Computed values

* SiO2 (amorphous, surface OH: 4.1 nm⁻²), band of the bend of OH bonded to Si (mixed with the rock of CH3 bonded to N; the higher in wavenumber of 2 such; one mode per cell) at the reacting site after the step O-H* + SiMe3(NMe2) → O-SiMe2(NMe2)* + CH4, computational cell 1.5 nm² in area: r2SCAN+rVV10 (remark: one small patch, and a learned potential made the glass; noisy force constants; the product may have lower forms) weight of the assigned motion in the band 53 %
* gas-phase electron-impact dissociative ionization e + ZrCl4(NH3) → ZrCl3(NH3)⁺ + Cl + 2e: PBE0-D3(BJ)//ωB97X-D3(BJ) (remark: not checked against measurements) minimum energy thermochemically required for the reaction at 0 K 10.92 eV
* gas-phase ligand exchange Rh(cod)Cp + AlCl3 → Rh(cod)Cl + AlCpCl2, cod: 1,5-cyclooctadiene: ωB97M-V//ωB97X-D3(BJ) (remark: not checked against measurements) 298 K enthalpy of the transition structure for elementary step 1 of 2 on the singlet PES relative to infinitely separated reactants -13.0 kJ/mol
* amorphous Al2O3 with 7.2 OH per nm², bis(cyclopentadienyl)cobalt adsorbed, 1.11 nm² cell: r2SCAN+rVV10 (remark: not checked against measurements; one patch of a glass that a learned potential made; the slab has a lower form) adsorption energy for molecular (undissociated) adsorption, negative if favourable -0.88 eV